Computed values

Crystal & System & Method & Remark & Quadrupole coupling C_Q of ¹⁷O [MHz] \\
\hline
amorphous InGaZnO4 of low density (5.53 g/cm³) & O atom (bonded to 1 In and 2 Ga; 3.36 Å from the defect) at interstitial H (charge -1; as H on metal; nearest metals Ga at 1.7 Å, Ga at 2.0 Å, Zn at 2.9 Å, Ga at 2.9 Å and Ga at 3.4 Å) & LAK on r2SCAN geometries & such values missed their lab check; a learned potential made the glass; usually not the lowest form at this charge; includes a lasting rearrangement of the glass & 4.37 \\